Calculations on Heusler Cu2ZrAl in Fm-3m, No. 225 with r²SCAN yield an interband ε2 (3 eV) of 13 and an interband ε2 (5 eV) of 13.

Calculations on MnCo2PtN in P4/mmm, No. 123 with r²SCAN yield an interband ε2 (3 eV) of 16 and an interband ε2 (5 eV) of 10.

Calculations on MgIr2Al in P4/mmm with r²SCAN yield an interband ε2 (0.5 eV) of 21, an interband ε2 (0.75 eV) of 6.9, an interband ε2 (1 eV) of 3.4, an interband ε2 (1.25 eV) of 3.3, an interband ε2 (1.5 eV) of 5.5 and an interband ε2 (2 eV) of 11.

With r²SCAN, we obtain for Au2Zn3 in Cmcm an interband ε2 (0.5 eV) of 96, an interband ε2 (0.75 eV) of 57, an interband ε2 (1 eV) of 33, an interband ε2 (1.25 eV) of 23, an interband ε2 (1.5 eV) of 17 and an interband ε2 (2 eV) of 16.

Calculations on Pd6Au5Al in Immm, No. 71 with r²SCAN yield an interband ε2 (3 eV) of 9.7 and an interband ε2 (5 eV) of 4.9.

With r²SCAN, we obtain for Mg5PdSn in P4/mmm, No. 123 an interband ε2 (3 eV) of 12 and an interband ε2 (5 eV) of 3.6.

Calculations on SrCoSn3 in I4mm, No. 107 with r²SCAN yield an interband ε2 (0.5 eV) of 37, an interband ε2 (0.75 eV) of 31, an interband ε2 (1 eV) of 51, an interband ε2 (1.25 eV) of 29, an interband ε2 (1.5 eV) of 29 and an interband ε2 (2 eV) of 21.

With r²SCAN, we obtain for ZrTcSb in I4/mmm an interband ε2 (0.5 eV) of 39, an interband ε2 (0.75 eV) of 26, an interband ε2 (1 eV) of 17, an interband ε2 (1.25 eV) of 12, an interband ε2 (1.5 eV) of 11 and an interband ε2 (2 eV) of 18.

Calculations on Ag6Au5Ga in C2/m with r²SCAN yield an interband ε2 (0.5 eV) of 90, an interband ε2 (0.75 eV) of 37, an interband ε2 (1 eV) of 21, an interband ε2 (1.25 eV) of 12, an interband ε2 (1.5 eV) of 7.6 and an interband ε2 (2 eV) of 3.8.

Calculations on Ca3Zn2Ge4 in C2/m with r²SCAN yield an interband ε2 (3 eV) of 22 and an interband ε2 (5 eV) of 6.9.

With r²SCAN, we obtain for MgPd5Al2 in Pbam, No. 55 an interband ε2 (0.5 eV) of 59, an interband ε2 (0.75 eV) of 70, an interband ε2 (1 eV) of 57, an interband ε2 (1.25 eV) of 43, an interband ε2 (1.5 eV) of 34 and an interband ε2 (2 eV) of 19.

Calculations on PdNTe in P2_1/c, No. 14 with r2SCAN+rVV10 yield an interband ε2 (0.5 eV) of 11, an interband ε2 (0.75 eV) of 18, an interband ε2 (1 eV) of 18, an interband ε2 (1.25 eV) of 18, an interband ε2 (1.5 eV) of 19 and an interband ε2 (2 eV) of 8.8.

Calculations on Y2NiZn2 in C2/m, No. 12 with r²SCAN yield an interband ε2 (0.5 eV) of 83, an interband ε2 (0.75 eV) of 53, an interband ε2 (1 eV) of 37, an interband ε2 (1.25 eV) of 28, an interband ε2 (1.5 eV) of 22 and an interband ε2 (2 eV) of 14.

Calculations on Au3Sb2Te2 in P-1, No. 2 with r2SCAN+rVV10 yield an interband ε2 (3 eV) of 14 and an interband ε2 (5 eV) of 6.9.

Calculations on VP2 (vanadium diphosphide) in C2/m, No. 12 with r²SCAN yield an interband ε2 (3 eV) of 20 and an interband ε2 (5 eV) of 20.

Calculations on TbNiAl2 in Cmcm with r²SCAN yield an interband ε2 (0.5 eV) of 38, an interband ε2 (0.75 eV) of 22, an interband ε2 (1 eV) of 20, an interband ε2 (1.25 eV) of 31, an interband ε2 (1.5 eV) of 28 and an interband ε2 (2 eV) of 19.